Calculations on ScNiSn (F-43m) with DFT (PBEsol) yield a B0 of 106 GPa.
Calculations on Fr2Cs3RbH6 (Cm) with DFT (PBEsol) yield a B0 of 10 GPa.
Calculations on WGeSi (No. 107) with hybrid DFT (HSE06) yield a B0 of 219 GPa.
With hybrid DFT (HSE06), we obtain for SrMgAg5 (I-4m2) a B0 of 56 GPa.